Relaxed structures from a DFT study of H2O adsorbed on Al/Ru-terminated RuAl(110)

They can include metastable forms and reference structures, such as a clean host or a free molecule. Learned potentials proposed many of the starting structures, and made any amorphous part.

A slab (Al32H2ORu32), relaxed in rev-vdW-DF2 with the first 32 atoms held:
67
Lattice="10.3674 0 0 -3.4558 9.7744 0 0 0 22.5" pbc="T T F"
Ru 0.864 1.222 6
Al 3.456 1.222 6
Ru 6.048 1.222 6
Al 8.639 1.222 6
Al 0 3.665 6
Ru 2.592 3.665 6
Al 5.184 3.665 6
Ru 7.776 3.665 6
Ru -0.864 6.109 6
Al 1.728 6.109 6
Ru 4.32 6.109 6
Al 6.912 6.109 6
Al -1.728 8.553 6
Ru 0.864 8.553 6
Al 3.456 8.553 6
Ru 6.048 8.553 6
Al 0 0 8.116
Ru 2.592 0 8.116
Al 5.184 0 8.116
Ru 7.776 0 8.116
Ru -0.864 2.444 8.116
Al 1.728 2.444 8.116
Ru 4.32 2.444 8.116
Al 6.912 2.444 8.116
Al -1.728 4.887 8.116
Ru 0.864 4.887 8.116
Al 3.456 4.887 8.116
Ru 6.048 4.887 8.116
Ru -2.592 7.331 8.116
Al 0 7.331 8.116
Ru 2.592 7.331 8.116
Al 5.184 7.331 8.116
Ru 0.851 1.226 10.207
Al 3.447 1.216 10.212
Ru 6.039 1.228 10.209
Al 8.63 1.21 10.208
Al 0.013 3.684 10.238
Ru 2.59 3.666 10.209
Al 5.186 3.676 10.212
Ru 7.784 3.656 10.209
Ru -0.864 6.109 10.212
Al 1.715 6.092 10.238
Ru 4.312 6.12 10.207
Al 6.908 6.098 10.211
Ru 0.876 8.548 10.209
Ru 6.056 8.547 10.208
Al -1.719 8.56 10.211
Al 3.465 8.566 10.207
Ru 2.592 0 12.313
Al 5.179 0.009 12.336
Ru 7.774 0.002 12.315
Al 1.722 2.439 12.315
Ru 4.314 2.447 12.294
Al 6.901 2.446 12.335
Ru 9.486 2.418 12.291
Al 3.458 4.894 12.314
Ru 6.048 4.888 12.313
Al 8.639 4.88 12.325
Ru -2.588 7.328 12.289
Al 0.006 7.334 12.324
Al 5.193 7.331 12.335
Ru 2.611 7.357 12.29
Al -3.452 9.765 12.335
Ru 0.865 4.886 12.404
O 0.81 4.95 14.74
H 0.816 4.017 15.025
H 1.671 5.323 15.009

A slab (Al32H2ORu32), relaxed in rev-vdW-DF2 with the first 32 atoms held:
67
Lattice="10.3674 0 0 -3.4558 9.7744 0 0 0 22.5" pbc="T T F"
Ru 0.864 1.222 6
Al 3.456 1.222 6
Ru 6.048 1.222 6
Al 8.639 1.222 6
Al 0 3.665 6
Ru 2.592 3.665 6
Al 5.184 3.665 6
Ru 7.776 3.665 6
Ru -0.864 6.109 6
Al 1.728 6.109 6
Ru 4.32 6.109 6
Al 6.912 6.109 6
Al -1.728 8.553 6
Ru 0.864 8.553 6
Al 3.456 8.553 6
Ru 6.048 8.553 6
Al 0 0 8.116
Ru 2.592 0 8.116
Al 5.184 0 8.116
Ru 7.776 0 8.116
Ru -0.864 2.444 8.116
Al 1.728 2.444 8.116
Ru 4.32 2.444 8.116
Al 6.912 2.444 8.116
Al -1.728 4.887 8.116
Ru 0.864 4.887 8.116
Al 3.456 4.887 8.116
Ru 6.048 4.887 8.116
Ru -2.592 7.331 8.116
Al 0 7.331 8.116
Ru 2.592 7.331 8.116
Al 5.184 7.331 8.116
Ru 0.857 1.232 10.207
Al 3.453 1.211 10.211
Ru 6.048 1.222 10.212
Al 8.627 1.205 10.239
Al 0.009 3.678 10.208
Ru 2.6 3.66 10.208
Al 5.193 3.672 10.211
Ru 7.787 3.661 10.209
Ru -0.872 6.115 10.209
Al 1.72 6.097 10.209
Ru 4.308 6.113 10.207
Al 6.903 6.103 10.212
Ru 0.872 8.543 10.209
Al -1.725 8.562 10.212
Al 3.468 8.57 10.238
Ru 6.046 8.554 10.209
Al 0.004 0.007 12.313
Ru 2.594 -0.001 12.313
Al 1.739 2.442 12.335
Ru 4.325 2.44 12.29
Al 6.92 2.447 12.323
Ru -0.843 2.469 12.291
Ru 0.863 4.887 12.315
Al 3.46 4.878 12.334
Ru 6.049 4.886 12.313
Al 8.635 4.896 12.336
Al -0.009 7.332 12.335
Ru 2.576 7.305 12.292
Al 5.179 7.326 12.315
Ru 7.772 7.334 12.294
Al 1.729 9.767 12.326
Ru 7.778 -0.001 12.404
O 7.737 0.069 14.74
H 8.576 0.501 14.986
H 4.352 8.918 15.041

A slab (Al32H2ORu32), relaxed in rev-vdW-DF2 with the first 32 atoms held:
67
Lattice="10.3674 0 0 -3.4558 9.7744 0 0 0 22.5" pbc="T T F"
Ru 0.864 1.222 6
Al 3.456 1.222 6
Ru 6.048 1.222 6
Al 8.639 1.222 6
Al 0 3.665 6
Ru 2.592 3.665 6
Al 5.184 3.665 6
Ru 7.776 3.665 6
Ru -0.864 6.109 6
Al 1.728 6.109 6
Ru 4.32 6.109 6
Al 6.912 6.109 6
Al -1.728 8.553 6
Ru 0.864 8.553 6
Al 3.456 8.553 6
Ru 6.048 8.553 6
Al 0 0 8.116
Ru 2.592 0 8.116
Al 5.184 0 8.116
Ru 7.776 0 8.116
Ru -0.864 2.444 8.116
Al 1.728 2.444 8.116
Ru 4.32 2.444 8.116
Al 6.912 2.444 8.116
Al -1.728 4.887 8.116
Ru 0.864 4.887 8.116
Al 3.456 4.887 8.116
Ru 6.048 4.887 8.116
Ru -2.592 7.331 8.116
Al 0 7.331 8.116
Ru 2.592 7.331 8.116
Al 5.184 7.331 8.116
Ru 0.859 1.213 10.235
Al 3.457 1.229 10.204
Ru 6.047 1.222 10.207
Al 8.641 1.225 10.201
Al 0.004 3.667 10.207
Ru 2.591 3.667 10.21
Al 5.184 3.665 10.216
Ru 7.776 3.666 10.208
Ru -0.864 6.108 10.208
Al 1.727 6.11 10.216
Ru 4.318 6.107 10.208
Al 6.905 6.104 10.204
Al 3.453 8.544 10.204
Al -1.727 8.553 10.2
Ru 0.864 8.553 10.208
Ru 6.054 8.563 10.239
Al 5.188 0 12.338
Ru 7.767 0.001 12.278
Al 1.726 2.444 12.334
Ru 4.314 2.441 12.308
Al 6.902 2.446 12.336
Ru 9.488 2.454 12.288
Ru 0.863 4.885 12.308
Al 3.456 4.887 12.337
Ru 6.049 4.89 12.31
Al 8.638 4.888 12.34
Ru -2.579 7.32 12.28
Al 0.007 7.326 12.339
Ru 2.595 7.333 12.312
Al 5.181 7.324 12.327
Ru -0.846 9.767 12.281
Al 0.005 0.012 12.471
O 6.937 9.678 14.625
H -2.823 8.935 14.842
H 6.045 9.407 14.933

A slab (Al32H2ORu32), relaxed in rev-vdW-DF2 with the first 32 atoms held:
67
Lattice="10.3674 0 0 -3.4558 9.7744 0 0 0 22.5" pbc="T T F"
Ru 0.864 1.222 6
Al 3.456 1.222 6
Ru 6.048 1.222 6
Al 8.639 1.222 6
Al 0 3.665 6
Ru 2.592 3.665 6
Al 5.184 3.665 6
Ru 7.776 3.665 6
Ru -0.864 6.109 6
Al 1.728 6.109 6
Ru 4.32 6.109 6
Al 6.912 6.109 6
Al -1.728 8.553 6
Ru 0.864 8.553 6
Al 3.456 8.553 6
Ru 6.048 8.553 6
Al 0 0 8.116
Ru 2.592 0 8.116
Al 5.184 0 8.116
Ru 7.776 0 8.116
Ru -0.864 2.444 8.116
Al 1.728 2.444 8.116
Ru 4.32 2.444 8.116
Al 6.912 2.444 8.116
Al -1.728 4.887 8.116
Ru 0.864 4.887 8.116
Al 3.456 4.887 8.116
Ru 6.048 4.887 8.116
Ru -2.592 7.331 8.116
Al 0 7.331 8.116
Ru 2.592 7.331 8.116
Al 5.184 7.331 8.116
Ru 0.862 1.222 10.21
Al 3.449 1.218 10.204
Ru 6.047 1.221 10.208
Al 8.638 1.222 10.216
Al 0 3.661 10.207
Ru 2.598 3.673 10.235
Al 5.183 3.664 10.2
Ru 7.776 3.666 10.208
Ru -0.864 6.109 10.208
Al 1.726 6.107 10.201
Ru 4.312 6.099 10.239
Al 6.914 6.117 10.204
Al -1.728 8.553 10.216
Ru 0.864 8.553 10.207
Al 3.463 8.558 10.204
Ru 6.049 8.555 10.208
Al 0 0 12.337
Ru 2.593 0.007 12.308
Ru -0.862 2.445 12.307
Al 1.726 2.446 12.334
Ru 4.332 2.428 12.281
Al 6.918 2.438 12.339
Al -1.729 4.888 12.34
Ru 0.849 4.898 12.288
Ru 6.062 4.878 12.28
Al -0.005 7.34 12.336
Ru 2.587 7.338 12.278
Al 5.189 7.336 12.327
Ru 7.773 7.329 12.31
Al 1.729 9.769 12.338
Ru 4.319 9.771 12.312
Al 3.446 4.879 12.471
O 3.562 4.889 14.624
H 4.459 4.538 14.831
H 3.548 5.819 14.938

A slab (Al32H2ORu32), relaxed in rev-vdW-DF2 with the first 32 atoms held:
67
Lattice="10.3674 0 0 -3.4558 9.7744 0 0 0 22.5" pbc="T T F"
Ru 0.864 1.222 6
Al 3.456 1.222 6
Ru 6.048 1.222 6
Al 8.639 1.222 6
Al 0 3.665 6
Ru 2.592 3.665 6
Al 5.184 3.665 6
Ru 7.776 3.665 6
Ru -0.864 6.109 6
Al 1.728 6.109 6
Ru 4.32 6.109 6
Al 6.912 6.109 6
Al -1.728 8.553 6
Ru 0.864 8.553 6
Al 3.456 8.553 6
Ru 6.048 8.553 6
Al 0 0 8.116
Ru 2.592 0 8.116
Al 5.184 0 8.116
Ru 7.776 0 8.116
Ru -0.864 2.444 8.116
Al 1.728 2.444 8.116
Ru 4.32 2.444 8.116
Al 6.912 2.444 8.116
Al -1.728 4.887 8.116
Ru 0.864 4.887 8.116
Al 3.456 4.887 8.116
Ru 6.048 4.887 8.116
Ru -2.592 7.331 8.116
Al 0 7.331 8.116
Ru 2.592 7.331 8.116
Al 5.184 7.331 8.116
Ru 0.852 1.226 10.207
Al 3.447 1.216 10.212
Ru 6.04 1.228 10.209
Al 8.631 1.21 10.208
Al 0.012 3.683 10.238
Ru 2.59 3.666 10.209
Al 5.186 3.676 10.212
Ru 7.784 3.656 10.209
Ru -0.864 6.109 10.212
Al 1.715 6.092 10.238
Ru 4.312 6.119 10.207
Al 6.908 6.098 10.211
Ru 0.876 8.548 10.209
Ru 6.056 8.547 10.208
Al -1.719 8.559 10.211
Al 3.464 8.565 10.208
Al 5.179 0.009 12.335
Ru 7.775 0.001 12.315
Al 1.723 2.439 12.314
Ru 4.316 2.447 12.294
Al 6.902 2.445 12.336
Ru 9.487 2.417 12.291
Al 3.458 4.894 12.314
Ru 6.049 4.887 12.314
Al 8.639 4.88 12.325
Ru -2.587 7.327 12.29
Al 0.008 7.334 12.325
Al 5.195 7.33 12.335
Ru 2.612 7.355 12.292
Al -3.451 9.765 12.335
Ru -0.863 9.773 12.313
Ru 0.865 4.886 12.404
O 0.801 4.927 14.74
H 0.759 3.991 15.013
H 1.676 5.254 15.02
